Compound	Case	Functional	Remark	Initial-state chemical shift of the In 1s binding energy from its mean in the defect-free film [eV]	Initial-state In 1s core-level binding energy shift relative to the same atom in the defect-free structure [eV]
amorphous phase of In-Ga-Zn-O with 4:1:1 cation stoichiometry	In atom (bonded to 5 O; 3.44 Å from the defect) at interstitial H (charge +1; as a hydroxyl; nearest metals In at 2.5 Å, In at 2.5 Å, In at 2.8 Å, In at 3.0 Å and In at 3.3 Å)	r2SCAN	not checked against measurements; a learned potential made the glass; without the cell's charged background, about 0.2 eV higher per unit of positive charge; with the core hole its sign may differ	-0.07	0.05
In-Zn-O in the amorphous phase (In:Zn at. ratio 2:1)	In atom (bonded to 5 O; 2.66 Å from the defect) at interstitial H (charge +1; as a hydroxyl; nearest metals Zn at 2.3 Å, In at 2.6 Å, In at 2.7 Å, In at 2.8 Å and In at 3.0 Å)	r2SCAN	not checked against measurements; a learned potential made the glass; without the cell's charged background, about 0.2 eV higher per unit of positive charge; with the core hole its sign may differ	0.02	0.38
In-Ga-O in the amorphous phase (In:Ga at. ratio 2:1)	In atom (bonded to 5 O; 3.55 Å from the defect) at an O vacancy holding one H (charge +1; as H on metal; the missing O was bonded to 2 In and 1 Ga; nearest metals In at 1.9 Å, Ga at 2.0 Å, In at 2.5 Å, In at 3.4 Å and In at 3.4 Å)	r2SCAN	not checked against measurements; a learned potential made the glass; without the cell's charged background, about 0.2 eV higher per unit of positive charge; with the core hole its sign may differ	0.38	0.04
In-Zn-O in the amorphous phase (In:Zn at. ratio 1:3)	In atom (bonded to 4 O; to 5 O without the defect; 2.39 Å from the defect) at an O vacancy (charge +2; the missing O was bonded to 1 In and 3 Zn; nearest metals Zn at 2.4 Å, In at 2.4 Å, Zn at 2.5 Å, Zn at 2.7 Å and Zn at 2.9 Å)	r2SCAN	not checked against measurements; a learned potential made the glass; without the cell's charged background, about 0.2 eV higher per unit of positive charge; with the core hole its sign may differ	0.38	0.71
amorphous In-Ga oxide (In:Ga = 1:2)	In atom (bonded to 5 O; to 6 O without the defect; 3.42 Å from the defect) at interstitial H (charge +1; as a hydroxyl; nearest metals Ga at 2.3 Å, Ga at 2.4 Å, In at 2.8 Å, Ga at 3.0 Å and Ga at 3.0 Å)	r2SCAN	not checked against measurements; a learned potential made the glass; without the cell's charged background, about 0.2 eV higher per unit of positive charge; with the core hole its sign may differ	0.28	0.06
amorphous InGaZnO<sub>4</sub> quenched at 270 K/ps	In atom (bonded to 5 O; 3.80 Å from the defect) at interstitial H (charge +1; as a hydroxyl; nearest metals Zn at 2.3 Å, Zn at 2.6 Å, In at 2.7 Å, Ga at 2.7 Å and Zn at 2.7 Å)	r2SCAN	not checked against measurements; a learned potential made the glass; without the cell's charged background, about 0.2 eV higher per unit of positive charge; with the core hole its sign may differ	0.03	0.22
amorphous In-Zn oxide (In:Zn = 5:1)	In atom (bonded to 6 O; 2.99 Å from the defect) at interstitial H (charge -1; as a hydroxyl; nearest metals Zn at 2.5 Å, In at 2.6 Å, In at 2.9 Å, In at 2.9 Å and In at 3.0 Å)	r2SCAN	not checked against measurements; a learned potential made the glass; it may ionize in a larger cell; metals trap two of the electrons, and in HSE06 such forms are almost never as stable as charge +1; without the cell's charged background, about 0.2 eV higher per unit of positive charge; with the core hole its sign may differ	-0.46	0.09
amorphous In-Ga-Zn oxide (In:Ga:Zn = 3:2:1)	In atom (bonded to 6 O; 3.72 Å from the defect) at an O vacancy holding one H (charge -1; as H on metal; the missing O was bonded to 1 In, 1 Ga and 1 Zn; nearest metals In at 1.7 Å, Ga at 1.8 Å, Ga at 2.7 Å, Ga at 3.1 Å and In at 3.7 Å)	r2SCAN	not checked against measurements; a learned potential made the glass; metals trap two of the electrons, and in HSE06 such forms are almost never as stable as charge +1; includes a lasting rearrangement of the glass; without the cell's charged background, about 0.2 eV higher per unit of positive charge; with the core hole its sign may differ	0.05	-0.03